DFT results

According to DD-PBE0 on HSE06 geometries, a Nb-on-Zr substitution next to an O vacancy defect (Nb_{Zr}–Vac_{O}) in monoclinic zirconium oxide (charge +2, spin 1/2, on the O site with 3 Zr at a mean 2.09 Å, about C1 symmetry, nucleus: O with 1 Nb at 1.93 Å and 2 Zr at 2.18 to 2.24 Å, 1.93 Å from the atom with the most spin) (remark: the sign means little, as η is near 1) has a quadrupole coupling eQVzz/h of ¹⁷O of 1.64 MHz.

At the r2SCAN on HSE06 geometries level, a Ca-on-Hf substitution next to Cu in an interstitial position (Ca_{Hf}–Cuᵢ) in baddeleyite-type hafnium dioxide (charge +2, spin 1/2, about C1 symmetry, nucleus: O with 3 Hf at 2.12 to 2.16 Å and 1 O at 2.30 Å, 2.3 Å from the atom with the most spin) shows a quadrupole coupling eQVzz/h of ¹⁷O of -6.73 MHz and a net spin on the atom (in its Voronoi cell) of 0.415 electrons.

According to r2SCAN on HSE06 geometries, a Ca-on-Al substitution next to a Hf-on-Al substitution (Ca_{Al}–Hf_{Al}) in sapphire (aluminium oxide) (charge -1, spin 1/2, about C3 symmetry, nucleus: O with 4 Al at 1.86 to 1.98 Å, 3.41 Å from the atom with the most spin, mean of 3 alike) has a quadrupole coupling eQVzz/h of ¹⁷O of 2.16 MHz and a net spin on the atom (in its Voronoi cell) of 0.017 electrons.